## triclinic Y₂V₂O₇ (space group P1̄)
r2SCAN+U results
bulk modulus: 114 GPa